We ran HSE06 hybrid DFT on ordered In0.5Al0.5As0.25Sb0.75 (Fmm2) (lattice fixed to that of Ga2Al2AsSb3) and found that its theoretical smallest direct gap is 1.575 eV.
When RbSnBi (P63mc) is calculated with r2SCAN meta-GGA, the unit-cell parameter a is 4.568 angstrom, the lattice constant c is 13.67 angstrom, the mass density is 5.555 g cm⁻³ and the mean nearest-neighbour distance is 3.255 angstrom.
We ran DFT-LDA on PuGa2 (P6/mmm) (remark: doubtful: it relaxed to a cell whose proportions differ from the given one's by over 8%) and found that its net spin moment is 1.67 μB/atom.
We ran r2SCAN meta-GGA on AgCuZnGeTe4 (I-4) (-2% biaxial strain in the (001) plane) and found that its strain along the (001) plane normal is 2.437 %.